r2SCAN+rVV10 run on α-cristobalite SiO2(101) slab bearing 4.9 single silanols (≡Si-OH) per square nanometer of surface, band of the scissor of CH2 bonded to C and N (mixed with the antisymmetric deformation of CH3 bonded to C; 2 modes per cell) at the reacting site after the step O-H* + SiMe3(NEt2) → O-SiMe2(NEt2)* + CH4, in-plane cell area of 1.6 nm² (remark: not checked against measurements; the product may have lower forms) finished: integrated IR absorption intensity per cell, polarised along the surface normal = 0.8 km/mol